Calculated properties

According to hybrid DFT (HSE06), LiZn2ReN4 (Pmn21, No. 31) has a computed minimum direct band gap of 3.37 eV, a computed band gap including spin-orbit coupling of 2.97 eV and a computed minimum direct band gap with spin-orbit coupling of 3.35 eV.

According to hybrid DFT (HSE06), MnNpF6 (Fm-3m) has a computed minimum direct band gap of 3.64 eV.

According to hybrid DFT (HSE06), LaTaS4 (I41/amd) has a computed minimum direct band gap of 2.56 eV, a computed band gap including spin-orbit coupling of 2.49 eV and a computed minimum direct band gap with spin-orbit coupling of 2.57 eV.

At the hybrid DFT (HSE06) level, LaCe3O4Br4 (Amm2, No. 38) shows a computed minimum direct band gap of 3.31 eV.

According to hybrid DFT (HSE06), PbSnBrCl3 (Cmcm, No. 63) has a computed minimum direct band gap of 3.05 eV, a computed band gap including spin-orbit coupling of 2.98 eV and a computed minimum direct band gap with spin-orbit coupling of 3.00 eV.

At the hybrid DFT (HSE06) level, La2CoTi3O10 (I-4m2, No. 119) shows a computed minimum direct band gap of 3.22 eV.

At the hybrid DFT (HSE06) level, Tl2Ba3UO9 (P-3m1, No. 164) shows a computed minimum direct band gap of 2.59 eV, a computed band gap including spin-orbit coupling of 2.17 eV and a computed minimum direct band gap with spin-orbit coupling of 2.53 eV.

According to hybrid DFT (HSE06), BaSrSiSe4 (P21/m, No. 11) has a computed minimum direct band gap of 3.08 eV and a computed band gap including spin-orbit coupling of 3.02 eV.